Computed values

formula & symmetry & case & theory & result \\
\hline
LiCoC4O4 & P-43m & - & r2SCAN & phonon cut-off frequency ν_max 2064 cm⁻¹; mean vibrational frequency 537 cm⁻¹; first-moment Debye temperature 1031 K; widest gap in the phonon density of states 1257 cm⁻¹; vibrational zero-point energy 99.9 meV per atom; specific heat at constant volume at 298 K 0.952 kJ/(kg K) \\
VKOF3 & Pnma & at 300 K & r2SCAN+U & phonon thermal conductivity (κph) 1.3 W/mK; isotopically pure lattice thermal conductivity 1.3 W/mK; κph with boundary scattering for 100 nm grains 1.2 W/mK; phonon thermal diffusivity Dph 0.55 mm²/s; constant-volume heat capacity 2.31 MJ/(m³ K); heat-capacity-weighted relative anharmonic linewidth (% of phonon frequency) 4.9 \\